First-principles data

Formula	Space group	System	Method	Density of electronic states g(E) within roughly 0.2 eV on either side of the Fermi level [states/eV per atom]	Average electron speed at the Fermi level [10⁵ m/s]
LaBa3	Cmmm	keeping the Ba3Sr lattice	MS1	1.690	1.974